DFT results

## In8Mg (space group I4/mmm, tetragonal)
r2SCAN results
remark: doubtful
mean density of states in a window of roughly ±0.2 eV centred on E_F: 0.385 states/eV per atom

## GaBa (space group Imma, orthorhombic)
r2SCAN results
mean density of states in a window of roughly ±0.2 eV centred on E_F: 0.647 states/eV per atom
⟨v_F⟩: 4.319 10⁵ m/s
free-carrier plasma energy averaged over all directions: 3.327 eV
directionally averaged resistivity–mean free path product: 21.93 10⁻¹⁶ Ω m²

## Zn2ZrLaSb2 (space group P-3m1, trigonal)
r2SCAN+SOC results
mean density of states in a window of roughly ±0.2 eV centred on E_F: 0.542 states/eV per atom

## TaW3Mo4 (space group Pmmm), +0.75% biaxial strain in the (100) plane
HSE06 results
mean density of states in a window of roughly ±0.2 eV centred on E_F: 0.413 states/eV per atom
average in-plane normal stress (+ tensile, − compressive): 4.373 GPa

## Zn4AgAu3 (space group R-3m, rhombohedral)
HSE03 results
mean density of states in a window of roughly ±0.2 eV centred on E_F: 0.222 states/eV per atom

## MnP-type PdSi (space group Pnma, orthorhombic), -3.6% biaxial strain in the (100) plane
optB88-vdW results
mean density of states in a window of roughly ±0.2 eV centred on E_F: 0.266 states/eV per atom

## AlGaNiCu (space group P4mm, tetragonal), on the lattice of PdNiGaAl
SCAN results
mean density of states in a window of roughly ±0.2 eV centred on E_F: 0.232 states/eV per atom
⟨v_F⟩: 8.870 10⁵ m/s

## Ti4PAsBiSb (space group P2/m, monoclinic)
rev-vdW-DF2 results
mean density of states in a window of roughly ±0.2 eV centred on E_F: 0.686 states/eV per atom

## Ti3NbMoGa3 (space group P4mm)
optB86b-vdW results
mean density of states in a window of roughly ±0.2 eV centred on E_F: 1.096 states/eV per atom

## 4H-Ag
MN12-SX results
mean density of states in a window of roughly ±0.2 eV centred on E_F: 0.244 states/eV per atom
⟨v_F⟩: 15.47 10⁵ m/s

## BiGaSe4 (space group Cmmm, orthorhombic)
r2SCAN results
mean density of states in a window of roughly ±0.2 eV centred on E_F: 0.807 states/eV per atom

## Sn2VS3Se3 (space group R3, rhombohedral), +1.2% biaxial strain in the (0001) plane
r2SCAN+D3(BJ)-ATM+SOC results
mean density of states in a window of roughly ±0.2 eV centred on E_F: 0.283 states/eV per atom
strain energy: 2.887 meV/atom
average in-plane normal stress (+ tensile, − compressive): 1.651 GPa

## Ru2CuAl (space group P4/mmm)
r2SCAN-L results
mean density of states in a window of roughly ±0.2 eV centred on E_F: 0.847 states/eV per atom
⟨v_F⟩: 3.670 10⁵ m/s

## CdZnHfSc (space group P4mm, tetragonal), on the lattice of ScHfZnIn
MS0 results
mean density of states in a window of roughly ±0.2 eV centred on E_F: 0.667 states/eV per atom
⟨v_F⟩: 3.757 10⁵ m/s

## Zn2Pt3Ta (space group P4/mmm, tetragonal), on the lattice of VPt3Zn2
r2SCAN-L results
mean density of states in a window of roughly ±0.2 eV centred on E_F: 0.331 states/eV per atom

## Mo2Ti3 (space group R-3m, rhombohedral)
HSE06 results
mean density of states in a window of roughly ±0.2 eV centred on E_F: 0.680 states/eV per atom
G_VRH: 67.41 GPa
modulus of elasticity (Hill average): 178.1 GPa
c11: 259.2 GPa
c12: 144.5 GPa
c13: 101.1 GPa

## full-Heusler AlRu2Ta
PBEsol results
mean density of states in a window of roughly ±0.2 eV centred on E_F: 0.036 states/eV per atom

## L12 Ni3Ge (space group Pm-3m, cubic)
PBEsol results
mean density of states in a window of roughly ±0.2 eV centred on E_F: 0.589 states/eV per atom
⟨v_F⟩: 1.440 10⁵ m/s

## HfGe (space group P63/mmc, hexagonal)
TM results
mean density of states in a window of roughly ±0.2 eV centred on E_F: 0.128 states/eV per atom

## CuMoNbTi (space group F-43m, cubic), -1% biaxial strain in the (001) plane
PBEsol results
mean density of states in a window of roughly ±0.2 eV centred on E_F: 0.988 states/eV per atom
⟨v_F⟩: 3.376 10⁵ m/s
strain energy: 1.308 meV/atom
average in-plane normal stress (+ tensile, − compressive): -1.383 GPa

## ordered ZnGa0.5Al0.5 (space group C2/m, monoclinic), at 4 GPa
PBEsol results
mean density of states in a window of roughly ±0.2 eV centred on E_F: 0.295 states/eV per atom
⟨v_F⟩: 13.66 10⁵ m/s

## In2Ga2NAs3 (space group R3m)
HSE06 results
mean density of states in a window of roughly ±0.2 eV centred on E_F: 0.089 states/eV per atom

## NbPt2 (space group Immm)
BEEF-vdW results
mean density of states in a window of roughly ±0.2 eV centred on E_F: 0.597 states/eV per atom
⟨v_F⟩: 5.801 10⁵ m/s

## Pt4AgTiCu4 (space group Pmmm), at 10 GPa
HSE06 results
mean density of states in a window of roughly ±0.2 eV centred on E_F: 0.304 states/eV per atom